DFT results

crystal & space group & case & functional & remark & result \\
\hline
CsKPdBr$_4$ & Pmmm, #47 & neutral bromine vacancy defect (VBr), 28-atom cell & DFT-PBE & - & net μ$_{spin}$ per cell 1 Bohr magnetons; largest single-site spin moment (m$_{max}$) 0.549 Bohr magnetons \\
Na$_3$AlP$_2$ & C2/c, #15 & neutral aluminum vacancy defect (VAl), 24-atom cell & DFT-PBEsol & - & net μ$_{spin}$ per cell 2.999 Bohr magnetons; largest single-site spin moment (m$_{max}$) 0.218 Bohr magnetons \\
ordered In$_{0.75}$Ga$_{0.25}$Sb & P-43m, #215 & substitutional hafnium impurity at the gallium site (HfGa), 1 in 4 & PW91 & doubtful & net μ$_{spin}$ per cell 0.926 Bohr magnetons \\
Li$_2$TaNbO$_6$ & R3, #146 & neutral lithium vacancy defect (VLi) (site 1 of 2), 40-atom cell & BLYP & - & net μ$_{spin}$ per cell 1 Bohr magnetons; largest single-site spin moment (m$_{max}$) 0.097 Bohr magnetons \\